Calculated properties

Task: estimate the r2SCAN + T-matrix and Boltzmann transport result for Si-site La in 4H-carborundum (P6₃mc, no. 186) (4H polytype, quasi-cubic (k) Si site, charge -1, no free-carrier scattering, 1e20 defects/cm³) (remark: this method missed its lab check on dopants that give free carriers; the defect's scattering is probably a little low).
Answer: mean phonon-defect scattering rate (2 THz) 7.5 ns⁻¹, mean phonon-defect scattering rate (3 THz) 960 ns⁻¹, mean phonon-defect scattering rate (4 THz) 120 ns⁻¹, mean phonon-defect scattering rate (6 THz) 65 ns⁻¹, mean phonon-defect scattering rate (8 THz) 110 ns⁻¹ and mean phonon-defect scattering rate (12 THz) 100 ns⁻¹

Task: estimate the r²SCAN result for a-InGaZnO (In:Ga:Zn = 2:1:1) (defect-free) (remark: such values missed their lab check, which had only other elements; a learned potential made the glass).
Answer: mean size of the quadrupole coupling C_Q of ¹¹⁵In (mean over 7 quenched samples) 199 MHz, mean size of the quadrupole coupling C_Q of ¹¹⁵In (lowest of 7 quenched samples) 184 MHz, mean size of the quadrupole coupling C_Q of ¹¹⁵In (highest of 7 quenched samples) 209 MHz and scatter (1σ) of the mean size of the quadrupole coupling C_Q of ¹¹⁵In (over 7 quenched samples) 8 MHz